Q: What does DFT-r2SCAN give for ScCuRbF6 [P312, no. 149] (remark: doubtful: the average over energy may be far from the value at the Fermi level itself, and can even change the other way)?
A: The mean density of states in a window of roughly ±0.2 eV centred on EF is 0.618 states/eV per atom.

Task: estimate the DFT-r2SCAN result for Mn3AsCl2Br [Pm, no. 6] (-1.5% biaxial strain in the (010) plane, other dimensions held).
Answer: mean density of states in a window of roughly ±0.2 eV centred on EF 0.484 states/eV per atom, spin polarisation near the Fermi level -81.35 % and maximum local spin moment 4.450 Bohr magnetons